r²SCAN+rVV10 predicts that NF3 adsorbate on a dried a-SiO2 slab with strained, exposed Si and 1.4 free OH groups/nm² (coverage 0.69 per nm², reacted: split into NOF (with O from the surface, unbound) and 2 × F (on Si), 2 F-N bonds opened) (remark: this method missed its lab check; one small patch, and a learned potential made the glass; the surface is metastable, as it has a lower form; other products may be lower) has an adsorption energy of the reacted state relative to the gas-phase molecule (negative if exothermic) of -5.43 eV.